DFT results

| Compound | Symmetry | System | Functional | Remark | Electron effective mass [m0] |
|---|---|---|---|---|---|
| orthorhombic MgNiO2 | Pmmm | - | DFT (PBEsol) | - | 1.04 |
| CsKAuP | Ama2 | - | HSE06 hybrid DFT | - | 0.58 |
| trigonal In5AlP4As2 | P3m1 | - | r2SCAN+D4 | - | 0.07 |
| rock-salt CsF | Fm-3m | +0.75% biaxial strain in the (001) plane | r2SCAN+SOC | - | 0.42 |
| cubic Rb2CaMgF6 | Fm-3m | - | r2SCAN+D3(BJ) | - | 0.48 |
| rhombohedral CuFe2IO6 | R3 | - | r2SCAN+rVV10 | doubtful | 3.88 |
| monoclinic LaSc2F3At6 | Cm | - | HSE06+D3(BJ) | doubtful | 0.75 |
| BaMgPO4F | C2/c | - | HSE06 hybrid DFT | - | 0.45 |